Computed values

Ga on Ge's site next to a vacancy of Ge in diamond-cubic Ge (space group Fd-3m) (at the measured lattice, charge 0, spin 1/2, about Cs symmetry, nucleus: Ge with 4 Ge at 2.45 to 2.46 Å, 6.29 Å from the atom with the most spin, mean of 2 alike) was studied in PBEsol on HSE06 geometries (remark: sensitive to the k-mesh; rough, as it's sensitive to the k-mesh; the isotropic part lacks core polarization), where its isotropic ⁷³Ge hyperfine coupling a equals -5.75 MHz and its axial ⁷³Ge hyperfine coupling b (A∥ = a + 2b) equals -0.76 MHz.
Y on Ge's site in α-quartz GeO2 (space group P3121) (charge +1, spin 1, about C1 symmetry, nucleus: Ge with 4 O at 1.72 to 1.81 Å, 4.04 Å from the atom with the most spin) was studied in DD-PBE0 on HSE06 geometries (remark: a lower, rearranged state exists; the ground state is unsure; the isotropic part lacks core polarization), where its isotropic ⁷³Ge hyperfine coupling a equals 9.45 MHz and its axial ⁷³Ge hyperfine coupling b (A∥ = a + 2b) equals 0.26 MHz.